First-principles data

Q: What does DFT-HSE06 give for substitutional iridium on the tantalum site in M'-gadolinium tantalate (1 in 4)?
A: The computed widest gap near the Fermi level is 1.605 eV, the computed gap between filled and empty levels is 1.530 eV, the net spin moment of the cell is 30 μB and the largest spin moment on one atom is 6.944 μB.

Q: What does TM give for Hf4Ta3MoNb4 in I4mm (remark: doubtful: it includes the strain energy of another functional's geometry)?
A: The formation energy is 0.05 eV/atom.